Q: What does GGA-PBEsol give for Sr4SeTe2S in Cmmm?
A: The direction-averaged hole mass mh (harmonic mean) is 0.360 m0, the G_VRH is 25.61 GPa, the Young's modulus (Voigt–Reuss–Hill average) is 63.53 GPa, the maximum zone-centre phonon frequency ω_max of the modelled cell is 175.4 cm^-1, the ΔH_mix relative to Sr4SeTe3 (Cmmm) and Sr4SeS3 (Cmmm) is 56.06 meV per atom and the VRH Poisson's ratio is 0.240.

Q: What does GGA-PBEsol give for SrCa3Cd2O6 in C2 (remark: doubtful)?
A: The direction-averaged hole mass mh (harmonic mean) is 1.581 m0.

Task: estimate the r²SCAN result for ordered MgS0.75Te0.25 in R3m.
Answer: direction-averaged hole mass mh (harmonic mean) 0.482 m0

Q: What does rMS-RPBEl give for Ag2Hg2P2Se7S in P1?
A: The direction-averaged hole mass mh (harmonic mean) is 0.685 m0.

Task: estimate the GGA-PBEsol result for KPbSeI in R3m (remark: doubtful).
Answer: direction-averaged hole mass mh (harmonic mean) 1.187 m0

Q: What does r²SCAN give for Cu2MnZrS4 in Fmm2?
A: The direction-averaged hole mass mh (harmonic mean) is 1.566 m0, the G_VRH is 16.68 GPa, the Young's modulus (Voigt–Reuss–Hill average) is 46.54 GPa, the maximum site-projected spin moment is 4.261 Bohr magnetons, the VRH Poisson's ratio is 0.395 and the aggregate compressional wave velocity VP is 4.843 km/s.

Q: What does GGA-PBEsol give for Ba6MgZnO8 in R32 (remark: doubtful)?
A: The direction-averaged hole mass mh (harmonic mean) is 1.046 m0.

Task: estimate the TASK result for Al2WO6 in P-31m.
Answer: direction-averaged hole mass mh (harmonic mean) 0.834 m0

Q: What does DFT-LDA give for ScSi2NbO8 in I-4m2?
A: The direction-averaged hole mass mh (harmonic mean) is 2.360 m0.

Task: estimate the HISS result for NaCaLaBr6 in P3 (remark: doubtful).
Answer: direction-averaged hole mass mh (harmonic mean) 2.273 m0

Q: What does GGA-PBEsol give for SrMgTi2SnO8 in Cm?
A: The direction-averaged hole mass mh (harmonic mean) is 2.234 m0, the G_VRH is 30.37 GPa, the Young's modulus (Voigt–Reuss–Hill average) is 84.25 GPa, the VRH Poisson's ratio is 0.387 and the aggregate compressional wave velocity VP is 5.970 km/s.

Task: estimate the GGA-PBEsol result for K2CaMgF6 in Fm-3m (remark: doubtful).
Answer: direction-averaged hole mass mh (harmonic mean) 3.196 m0